Q: What does HSE06 give for a nearest-neighbor Au(Si)–F(i) pair in diamond cubic Si [#227] (lowest formation energy configuration for each q) (remark: the spin is unsure; it may have changed its form)?
A: The change in formation energy at -2% biaxial strain in the (001) plane in the most favourable orientation (charge 0) is 186 meV and the change in formation energy at +2% biaxial strain in the (001) plane in the most favourable orientation (charge 0) is -310 meV.